Calculated properties

Rb₂TeSeS₄ (No. 1), [001] axis strained uniaxially by -1.2% by DFT-r2SCAN => E_strain 0.209 meV per atom, uniaxial stress (tension positive) -0.173 GPa